DFT results

SrCaCl2Br2 in P-1; HSE06 (remark: doubtful: it includes the strain energy of another functional's geometry); mixing energy relative to SrClBr and CaClBr in the P21/m structure 3.696 meV/atom
SrCa₃Cl₄Br₄ in Cm; r2SCAN+SOC (remark: doubtful: it includes the strain energy of another functional's geometry); mixing energy relative to SrClBr and CaClBr in the P21/m structure 4.048 meV/atom
Sr₃CaCl₄Br₄ in Cm; HSE06 (remark: doubtful: it includes the strain energy of another functional's geometry); mixing energy relative to SrClBr and CaClBr in the P21/m structure 3.366 meV/atom